* Sr2ZrTiO6 (space group I4/m): DFT-PBE volume 13.2 Å^3/atom
* gamma-indium(II) selenide (space group R3m), ε_[0001] = -1%, uniaxial: PBE+D3(BJ) volume 29.1 Å^3/atom
* MgCdZn4O6 (space group P2/m): DFT-PBEsol volume 10.3 Å^3/atom
* In2GaAlO6 (space group R3): DFT-PBEsol volume 10.8 Å^3/atom